Computed values

Cd3 Mg2 Te6 Zn1 (P-4m2, No. 115) | r2SCAN | me* 0.14 m_0
As2 Mg1 Zn2 (P-3m1, No. 164) | HSE06 | me* 0.17 m_0
Cu1 Rb1 Te1 (P6_3/mmc, No. 194) | BEEF-vdW | me* 0.09 m_0
Cs2BaCa2Se4 (C2/m) | AM05 | me* 0.30 m_0
ordered BaMgTe0.5Se1.5 (Pm, No. 6) | TASK (remark: doubtful) | me* 0.58 m_0
Ag1 Cd1 Cu1 Se4 Si1 (I-4, No. 82) | PBEsol (remark: doubtful: the gap is so narrow that the bands may be inverted) | me* 0.05 m_0
ordered K0.5Na0.5InBr2 (P2/m, No. 10) | TASK | me* 0.79 m_0
KRbCa2AsSb (P4mm) | PBEsol | me* 0.23 m_0